DFT results

1. a-InGaZnO (In:Ga:Zn = 3:1:1), In atom (bonded to 5 O; 3.84 Å from the defect) at an O vacancy holding one H (charge +1; as H on metal; the missing O was bonded to 2 In and 2 Zn; nearest metals Zn at 2.0 Å, In at 2.1 Å, In at 2.4 Å, Zn at 2.6 Å and Zn at 3.1 Å): r2SCAN (remark: such values missed their lab check, which had only other elements; a learned potential made the glass) ¹¹⁵In quadrupolar coupling constant C_Q 259 MHz, electric-field-gradient (EFG) asymmetry η 0.68
2. polar Pca2₁ phase of Hf0.5Zr0.5O2 with 6.25 cat.% Ce, biaxially strained (-1%) (001) film, one Hf15Zr15Ce2O64 special quasi-random supercell, monodomain state, direction 1 the long axis and direction 3 the polar axis, with P measured from fluorite: r2SCAN (remark: not checked against measurements) stiffness coefficient C44 90 GPa, stiffness coefficient C55 89 GPa, stiffness coefficient C66 131 GPa
3. gaseous ZrEt, name: ethylzirconium: ωB97M-V without VV10//ωB97X-D3(BJ) (remark: a ground state's spin is unsure) permanent electric dipole moment 0.17 D
4. bare C54-TiSi2(001), reaction EtOH → OEt* + H* (by O-H scission; EtOH = ethanol), 1.57 nm² cell: r2SCAN+rVV10 (remark: the slab has a lower form) O–H separation at the saddle point for the bond that breaks 1.30 Å, lower bound on the magnitude of the imaginary vibrational frequency at the transition state 1364 cm⁻¹, ΔE_ZPE of the transition state with respect to the isolated reactants -0.15 eV
5. gaseous (COF)2, name: oxalyl fluoride: ωB97M-V//ωB97X-D3(BJ) (remark: not checked against measurements) vertical EA 0.79 eV, vertical electron detachment energy of the anion 2.09 eV
6. neutral Mg atom interacting with a neutral Tc atom in vacuum, most stable electronic state found within the spin-unrestricted approach: scalar-relativistic r2SCAN (remark: spin-contaminated, so the true ground state's may differ) difference between the numbers of majority- and minority-spin electrons at 0.7 Å 1, difference between the numbers of majority- and minority-spin electrons at 0.9 Å 1, difference between the numbers of majority- and minority-spin electrons at 2 Å 3, difference between the numbers of majority- and minority-spin electrons at 2.2 Å 3
7. gas-phase reaction ZrH4 → ZrH3 + H: a collision-limit estimate on ωB97M-V//PBE0-D3(BJ) (remark: not checked against measurements) maximum possible log10 k∞ at 200 °C, k∞ in s⁻¹ -16.4, maximum possible log10 k∞ at 300 °C, k∞ in s⁻¹ -10.5, maximum possible log10 k∞ at 400 °C, k∞ in s⁻¹ -6.4
8. gas-phase ion-pair formation e⁻ + ZnMe(CH2SiMe3) → ZnMe⁻ + CH2SiMe3⁺ (rearranged) + e⁻: ωB97M-V//ωB97X-D3(BJ) (remark: not checked against measurements) thermochemical reaction threshold ΔE(0 K) 8.74 eV
9. ZrO2:Sb (Pca2₁, 12.5% cation-site substitution, 3.12% of O sites vacant for charge balance), fully relaxed, one Zr28Sb4O62 special quasirandom structure (SQS), single-domain, x_1 along the long axis and x_3 along P, with P referenced to fluorite: HSE06 (remark: not checked against measurements) stiffness coefficient C11 222 GPa, stiffness coefficient C22 304 GPa, stiffness coefficient C33 295 GPa, stiffness coefficient C23 89 GPa, stiffness coefficient C13 69 GPa, stiffness coefficient C12 103 GPa
10. planar-constrained hexagonal h-GaN with 12.5% of the cations replaced by Zn and 12.5% by Si, fully relaxed Ga36Zn6Si6N48 supercell, one special quasi-random structure: LDA (remark: not checked against measurements) energy relative to the wurtzite-type (B4) structure 449.4 meV per formula unit
11. pristine Mo(110), reaction MoOCl4 → MoCl4* + O* at a full inhibitor layer of butanal (bound by butanal → C4H7O* + ½ H2; 5.9 per nm²), lateral cell area 1.54 nm², under 10 Pa of gas: transition-state theory on rev-vdW-DF2//r2SCAN+rVV10 (remark: not checked against measurements; a product has no bond to the surface, and might desorb; an unconfirmed saddle; each molecule is taken to wait as the bound ion; its electronic state is in doubt; with estimated vibrations) log10(k_rev/s⁻¹) at 400 °C -1.6
12. H-passivated Si(100)-2×1 surface made up of H–Si–Si–H dimers, band of the Si-H stretch of SiH bonded to three Si (one mode per cell) at the reacting site before the step Si-H* + Si(nPr)(OMe)3 → Si-Si(nPr)(OMe)2* + MeOH, in-plane cell area of 1.2 nm²: PBEsol vibrational frequency in the harmonic approximation 2095 cm⁻¹